When monoclinic Pd8Zn2Pb (C2/m, no. 12) is calculated with PET-OMat-S (machine-learned potential) (remark: without LO-TO splitting), the highest-frequency Γ mode without LO–TO splitting is 201 1/cm.
When orthorhombic TiTaMo4 (Cmmm, no. 65) is calculated with EAM (force field), the K_0 is 221 GPa.